First-principles data

| Formula | Space group | Case | Functional | Calculated gap between filled and empty levels [eV] |
|---|---|---|---|---|
| SnTiS4 | Imma, No. 74 | zirconium substituting for tin, 1 in every 6 substituted | DFT-PBE | 0.000 |